First-principles data

half-Heusler VRuSb, (110)-oriented surface, 12.7 Å thick by r2SCAN+rVV10 -> EA 4.33 eV
SrV3O8 (space group C2/m), (100) surface, 8.6 Å film by DFT-r2SCAN -> EA 4.95 eV
MgGeF4 (space group P1), two-dimensional crystal, 1-layer by DFT (LDA) -> EA 1.93 eV
HfSSe (space group Cm), two-dimensional crystal, 2 layers thick by vdW-DF3-opt2 -> EA 5.27 eV
InAl2NAs2 (space group P3m1), (11-20)-oriented surface, 5.8 Å thick by DFT-r2SCAN -> EA 4.36 eV
La2WN4 (space group Fddd), (001) surface, 16.4 Å film by DFT-r2SCAN -> EA 3.52 eV
RbSb2Se4 (space group P-1), (001)-oriented surface, 9.3 Å thick by optPBE-vdW -> EA 3.54 eV
SrCuBiS3 (space group P21/m), (001) surface, 8.4 Å film by HLE16 -> EA 3.84 eV
Ba2In2O5 (space group C2/m), (001) surface, 17.8 Å film by DFT-r2SCAN -> EA 3.39 eV
Li2PbGeSe4 (space group I-42m), (100) surface, 6.8 Å film by DFT-PBEsol -> EA 4.22 eV
Zn5STe4 (space group Imm2), (100) surface, 8.4 Å film by DFT-PBEsol -> EA 3.41 eV
Sb2S3, two-dimensional crystal by DFT-PBEsol -> EA 4.25 eV
Cs2PdBi2 (space group Cmcm), (010) surface, 7.6 Å film by DFT-PBEsol -> EA 2.07 eV
HgTl4S2 (space group P-1), (100) surface, 11.6 Å film by DFT-PBEsol -> EA 3.41 eV
ScCuOS (space group P4/nmm), (101) surface, 13.2 Å film by r2SCAN-L -> EA 3.08 eV
SnGeSeTe (space group R3m), (11-20)-oriented surface, 10.5 Å thick by HSE06@PBE -> EA 4.01 eV
Al2O3 (space group P2_1/c), (001)-oriented surface, 7.5 Å thick by BLYP -> EA 3.74 eV [lab value: Al2O3 (amorphous): electron affinity = 3 eV]
Al2PAs (space group I-42d), (110)-oriented surface, 7.9 Å thick by DFT-PBEsol -> EA 4.42 eV
Ca3N2 (space group P-3m1), (10-11) surface, 8.9 Å film by DFT (LDA) -> EA 1.53 eV
Bi2Te3 (space group R3m), two-dimensional crystal, 2 layers thick by HSE06+D3 -> EA 4.43 eV [lab value: Bi2Te3 (R-3m): electron affinity = 5.2 eV]
Cs2NaTiCl6 (space group Fm-3m), (110)-oriented surface, 10.9 Å thick by DFT-HSE06 -> EA 3.58 eV
MgMn2F6 (space group R-3), (0001)-oriented surface, 10.1 Å thick by DFT-HSE06 -> EA 2.71 eV
Cd4ZnS4Te (space group R3m), (11-20)-oriented surface, 6.2 Å thick by DFT-r2SCAN -> EA 3.84 eV
SrCu2SiS4 (space group I-42m), (100)-oriented surface, 6.1 Å thick by DFT-HSE06 -> EA 3.17 eV